Computed values

We ran optB88-vdW//rev-vdW-DF2 on the CH3C(O)CHC(CH2)O* + O* → CH2C(O)CHC(CH2)O* + OH* step on the (10-11) surface of Ru (remark: the same calculation in rev-vdW-DF2 missed its lab check) and found that its E_act vs. separately adsorbed reactants is 1.15 eV. We ran optB88-vdW//rev-vdW-DF2 on the surface reaction Zn(C2H5)2(ads) + IrF6(ads) → Zn(C2H5)2F(ads) + IrF5(ads) on Ir(111) (remark: the same calculation in rev-vdW-DF2 missed its lab check; the path may rise further; only an estimate, as no saddle converged; a reactant or product has no intact minimum) and found that its E_act vs. separately adsorbed reactants is 0.53 eV. We ran r2SCAN+rVV10//rev-vdW-DF2 on the reaction MoO2F2* + B* → MoO2F* + BF* on Mo(110) precovered with 23.2 B per nm² (1.12 nm² cell) (remark: the same calculation in rev-vdW-DF2 missed its lab check on clean surfaces' barriers) and found that its E_act vs. separately adsorbed reactants is 0.69 eV. When Rh(acac)2* + O* → Rh(CH3C(O)CHC(CH2)O)(acac)* + OH* on Rh(111) (acac: acetylacetonate) is calculated with r2SCAN+rVV10//rev-vdW-DF2 (remark: the same calculation in rev-vdW-DF2 missed its lab check; the slab's lower magnetic state isn't used), the E_act vs. separately adsorbed reactants is 1.01 eV. We ran optB88-vdW//rev-vdW-DF2 on the reaction MoH* + H* → Mo* + H2* on Si-terminated hexagonal MoSi2(10-11) (remark: the same calculation in rev-vdW-DF2 missed its lab check; probably too high; only an estimate, as no saddle converged) and found that its E_act vs. separately adsorbed reactants is 0.75 eV. When the reaction Ti(N(CH3)2)2* + H* → Ti(N(CH3)2)* + HN(CH3)2* on Al-terminated γ-TiAl(110) is calculated with rev-vdW-DF2 (remark: this method missed its lab check; the saddle is only one stage's, and another may be higher; DFT didn't follow the whole path), the E_act vs. separately adsorbed reactants is 1.72 eV. We ran RPBE//rev-vdW-DF2 on the AlH(CH3)2* + TiF4* → AlH(CH3)2F* + TiF3* step on the (110) surface of Al3Ti with Al termination and found that its E_act vs. separately adsorbed reactants is 0.85 eV. When TaH* + H* → Ta* + H2* on the silicon-terminated (10-12) surface of TaSi2 is calculated with rev-vdW-DF2 (remark: this method missed its lab check; the surface itself rearranges), the E_act vs. separately adsorbed reactants is 1.15 eV.